Simulation summary

Substitutional scandium on the titanium site (Sc_Ti) (site 2 of 3) in Ti3Nb3Al2C4 [P3m1] (dopant: Sc, 16.7%) was studied in rSCAN, where its DOS near E_F (about ±0.4 eV) equals 0.296 states/eV per atom. Substitutional tin on the molybdenum site (Sn_Mo) in HfMoCN [P3m1] (dopant: Sn, 11.1%) was studied in PBE, where its DOS near E_F (about ±0.4 eV) equals 0.429 states/eV per atom. The (110) face of Ti2HfCN2 [I4/mmm] (film thickness 4.4 Å) was studied in RPBE, where its DOS near E_F (about ±0.2 eV) equals 0.430 states/eV per atom. Rb12IClBr10 [C2/m] was studied in HSE06@PBE, where its calculated electronic band gap equals 4.8 eV. The (110) face of B1 BaTe (film thickness 4.9 Å) was studied in PBEsol, where its mean nearest-neighbour distance equals 3.285 Å, its film thickness (nucleus to nucleus) equals 2.413 Å and its shortest interatomic distance equals 3.285 Å. The (10-10) face of Sc2CO [R-3m] (film thickness 5.6 Å) was studied in SevenNet-l3i5 (machine-learned potential), where its surface formation energy equals 2.4 J m⁻². ordered In0.6Al0.4P [Imm2] was studied in PET-MAD-S 1.6 (machine-learned potential), where its Debye temperature from elastic wave velocities equals 352.9 K. Within PBE, the (010) face of ordered Sc0.5In0.5N [C2/m] (film thickness 8.2 Å) is found to have a mean nearest-neighbour distance of 2.186 Å, a film thickness (nucleus to nucleus) of 6.586 Å and a shortest interatomic distance of 2.039 Å. Within HSE06@PBE, Li4PbSe2I2 [P4/mmm] is found to have a calculated maximum gap around the Fermi energy of 1.483 eV and a calculated E_gap (HOMO-LUMO) of 1.483 eV. The (010) face of NbW2Mo3 [Cmm2] (film thickness 4.5 Å) was studied in PET-OMat-S (machine-learned potential), where its surface formation energy equals 2.7 J m⁻². Within HSE06@PBE, substitutional iodine on the tellurium site (I_Te) in pyrite-type MgTe2 (1 of 16 replaced) is found to have a calculated E_gap (HOMO-LUMO) of 0.943 eV, a cell spin magnetic moment of 1 μ_B and a highest spin magnetic moment among all atomic sites of 0.274 μ_B. A (0001) film of Si3N4 (approximately 7 Å thick, with Sb on the outermost N sites) was studied in PBE, where its VBM depth below vacuum equals 5.2 eV. The (100) face of LiSbTe2 [P-421m] (film thickness 7.3 Å) was studied in HSE06, where its EA equals 4.1 eV. Within PBEsol, InW3 [Fm-3m] (remark: doubtful: it includes the strain energy of another functional's geometry) is found to have a heat of formation of 0.6 eV/atom. Li11CuNb4S16 [I-42m] was studied in r2SCAN+D3(BJ), where its calculated maximum gap around the Fermi energy equals 2.437 eV and its calculated E_gap (HOMO-LUMO) equals 2.437 eV. Within r2SCAN, substitutional iron on the cobalt site (Fe_Co) in cubic Laves phase ZrCo2 (1 of 16 replaced) (remark: doubtful: the cells may be in different spin or electronic states, so their differences needn't come from the stated change) is found to have an a-axis lattice constant of 6.956 Å, a doped-site bond distance d_avg, averaged over the 6 nearest neighbours of 2.445 Å and a change in cell volume per atom of 5.256 %. The (100) face of Ga2AlSb3 [Imm2] (film thickness 6.5 Å) was studied in optB88-vdW (remark: doubtful: it includes the strain energy of another functional's geometry), where its surface formation energy equals 0.6 J m⁻². Within r2SCAN, Bi2O2Se [Fmmm] is found to have a calculated electronic band gap of 0.9 eV. The (110) face of ordered Rb0.5K0.5Cl [P4/mmm] (film thickness 19.7 Å) was studied in r2SCAN+SOC (remark: doubtful: it includes the strain energy of another functional's geometry), where its surface formation energy equals 0.1 J m⁻². A neutral O vacancy in LiAg3O2 [Ibam] (24-atom cell) was studied in PBEsol, where its calculated maximum gap around the Fermi energy equals 0.601 eV and its calculated E_gap (HOMO-LUMO) equals 0.601 eV. The (010) surface of Ta2VC3 [Immm] (4.4 Å film) was studied in PBE (remark: doubtful), where its DOS near E_F (about ±0.2 eV) equals 0.412 states/eV per atom. Within PBEsol+D3(BJ), the (11-20) face of Ca2NF [R-3m] (film thickness 7.1 Å) is found to have a calculated electronic band gap of 1.0 eV. AsP [C2] was studied in PBE+D3(BJ), where its mean interlayer distance equals 5.266 Å. A neutral cesium-on-potassium antisite (Cs_K) in CsKH2F4 [I422] (+1.6% biaxial strain in the (001) plane, 32-atom supercell) was studied in HSE06@PBE, where its calculated maximum gap around the Fermi energy equals 8.824 eV and its calculated E_gap (HOMO-LUMO) equals 8.824 eV.